Mn2Pt3 in I4/mmm, #139 by r2SCAN (remark: not the ground state) => net moment 1.82 μB per atom
CrGe4 in Im-3m, #229 by PBEsol+SOC => net moment 0.33 μB per atom
Sc3Co2Ga in P4/mmm, #123 by r2SCAN => net moment 0.18 μB per atom
AgErS2 in R-3m, #166, on the lattice of KErS2 by PBEsol+SOC => net moment 0.70 μB per atom
MnIn2S2Se2 in P1, on the lattice of MnGa2S2Se2 by HSE06 => net moment 0.71 μB per atom
MnO (manganese monoxide) in Cmc21, #36 by PBEsol (remark: doubtful: it relaxed to a cell whose proportions differ from the given one's by over 8%) => net moment 0.00 μB per atom
MnFeAl4 in P4/mmm, #123 by r2SCAN => net moment 0.40 μB per atom
Eu2FeH6 in Fm-3m, #225, +0.5% biaxial strain in the (001) plane by HSE06 => net moment 1.56 μB per atom
CoPt2Cu in P4/mmm, #123 by HSE06 => net moment 0.72 μB per atom
TiZnNi6 in Cmmm, #65, on the lattice of ZrTiNi6 by PBEsol => net moment 0.11 μB per atom
LaIrCo2 in C2/m, #12 by HSE06 => net moment 1.01 μB per atom
TiNb2Mn3 in P4/mmm, #123 by PBEsol => net moment 0.04 μB per atom